Compound	Space group	System	Method	Remark	Result
LiBa3Ru2O9	P63/mmc	Pt substituting for Ru, 1 in 4	DFT (PBE)	not the ground state; doubtful	D(E) averaged from about 0.4 eV below to about 0.4 eV above E_F 0.422 states/eV per atom; spin polarisation near the Fermi level 49.60 %; net magnetic moment of the simulation cell (spin only) 6 μ_B; maximum site-projected spin moment 1.042 μ_B
ordered Ga₀.₇₅Al₀.₂₅Sb	No. 156	point defect Ge_Sb (site 1 of 4), 1/16 substitution	DFT (r2SCAN)	-	unit-cell edge length a 4.308 angstrom; c 14.25 angstrom; mean distance between the dopant and its 4 nearest neighbours 2.473 angstrom; ΔV/V (per-atom volumes) -1.489 %
Zr₂TaNb₅N₅	No. 25	-	DFT (PBEsol)	-	D(E) averaged from about 0.4 eV below to about 0.4 eV above E_F 0.564 states/eV per atom
3R-NbS₂	-	atomically thin sheet, thickness of 5 layers	DFT-LDA	-	D(E) averaged from about 0.2 eV below to about 0.2 eV above E_F 0.936 states/eV per atom